Compound  Space group  System  Theory  Remark  Result
RhCo2Al4  R-3m  neutral Al interstitial, 28-atom cell  optB88-vdW  -  electronic DOS in a window of about ±0.4 eV centered on the Fermi energy 0.399 states/eV per atom
Sc3S2  R-3m  -  HSE06  -  electronic DOS in a window of about ±0.4 eV centered on the Fermi energy 0.595 states/eV per atom
Cu2SnTe3  Cm  Na replacing Sn (Na_Sn), site fraction 1/5  vdW-DF2  -  electronic DOS in a window of about ±0.4 eV centered on the Fermi energy 0.370 states/eV per atom
MgHfZn2  Fm-3m  -  optB88-vdW  -  electronic DOS in a window of about ±0.4 eV centered on the Fermi energy 0.338 states/eV per atom
Ti2Si3  P63/mmc  neutral vacancy on the Si sublattice (V_Si) (7-fold site), supercell size: 40 atoms  PBEsol  -  electronic DOS in a window of about ±0.4 eV centered on the Fermi energy 0.627 states/eV per atom
Y2Ir3Zn  R-3m  neutral vacancy on the Ir sublattice (V_Ir), supercell size: 24 atoms  PBEsol  -  electronic DOS in a window of about ±0.4 eV centered on the Fermi energy 0.687 states/eV per atom
La12Y3In  P4/mmm  -  r²SCAN+SOC  -  electronic DOS in a window of about ±0.4 eV centered on the Fermi energy 1.387 states/eV per atom
La2Ir4GeAs3  P-4m2  Sn replacing Ge (Sn_Ge), site fraction 1/4  PBEsol  -  electronic DOS in a window of about ±0.4 eV centered on the Fermi energy 0.533 states/eV per atom
TaMoC2  P-6  neutral vacancy on the Mo sublattice (V_Mo) (3-fold site), supercell size: 36 atoms  HSE12s  -  electronic DOS in a window of about ±0.4 eV centered on the Fermi energy 0.229 states/eV per atom
MnRhSi  Pnma  -  HSE06  -  electronic DOS in a window of about ±0.4 eV centered on the Fermi energy 0.190 states/eV per atom; electron spin polarization in an energy window around EF -5.94 %; largest atomic spin magnetic moment 3.981 Bohr magnetons
IrAl3  P63/mmc  Ga substituting for Ir, 12.5% Ga  r2SCAN  doubtful  electronic DOS in a window of about ±0.4 eV centered on the Fermi energy 0.253 states/eV per atom
Nb8N  P42/mnm  -  AM05  -  electronic DOS in a window of about ±0.4 eV centered on the Fermi energy 0.900 states/eV per atom
Y4SiSbTe2  P2/m  P substituting for Te (site 2 of 2), 12.5% P  r2SCAN  -  electronic DOS in a window of about ±0.4 eV centered on the Fermi energy 0.236 states/eV per atom
Co4Pt4Ni5Rh  Pm  -  PBEsol  -  electronic DOS in a window of about ±0.4 eV centered on the Fermi energy 1.312 states/eV per atom; electron spin polarization in an energy window around EF -50.11 %; largest atomic spin magnetic moment 1.798 Bohr magnetons; energy of mixing ΔE_mix (reference states: Co2Pt2Ni3 and Co2Pt2Rh3, both in space group R3m) 1.575 meV/atom
Ca2Ru4B2Sn3Si  I4mm  -  r2SCAN  -  electronic DOS in a window of about ±0.4 eV centered on the Fermi energy 0.307 states/eV per atom; energy of mixing ΔE_mix (reference states: CaRu2BSi2 and CaRu2BSn2, both in space group P4/mmm) 6.368 meV/atom
Ti3TaAl2C2  P3m1  Hf substituting for Ti (site 2 of 3), 1 in 12  r2SCAN  -  electronic DOS in a window of about ±0.4 eV centered on the Fermi energy 0.352 states/eV per atom